DFT results

Crystal; Symmetry; Theory; Shear modulus G [GPa]; Young's modulus of elasticity [GPa]
Ca2Lu3Zn2N5; I4/mmm; r2SCAN; 76; 186
CuHfO3; P21/c; r2SCAN+U; 70; 186
SmTm9Bi2Pt2Sn7Ge2SiO42; C2/m; r2SCAN; 106; 271
NaY2S3; P6_3/mmc; r2SCAN; 31; 79
Pb2ZnCoGe2O8; P3; r2SCAN+U; 24; 62
CuGa3As2Se2; P-4m2; r2SCAN; 39; 98
L21 Co2TaGa; -; r2SCAN; 107; 276
NbMoCN; Pmm2; PBEsol; 240; 587
K4(O2)F2; C2/m; r2SCAN+rVV10; 17; 44
RuAsP3; Pc; r2SCAN+rVV10; 107; 259
Al4Zr3O12; P4/nbm; r2SCAN; 86; 223
Li2Cu5Be6; R-3m; r2SCAN; 63; 158
Sr2AlIrO6; Fm-3m; r2SCAN; 102; 259
In3BrCl3; Pm-3m; r2SCAN+rVV10; 5; 15
SmNi2Si2; I4/mmm; PBEsol; 76; 193
CaTi3N4; R-3m; PBEsol; 172; 416
GeWO4; P2_13; r2SCAN+U; 14; 30
yttrium oxide iodide (YOI); P4/nmm; r2SCAN+rVV10; 26; 62
RbKSi6As6; Cm; r2SCAN+rVV10; 20; 49
Cu3VTeS3; R3m; r2SCAN+rVV10; 28; 71
Cd4SbP3; Pc; r2SCAN; 27; 70
LiIn2PTe2; I-4m2; r2SCAN+rVV10; 16; 41
ScAlB4; Cmmm; r2SCAN; 156; 368
Ca4YAsS4; Immm; r2SCAN+rVV10; 47; 113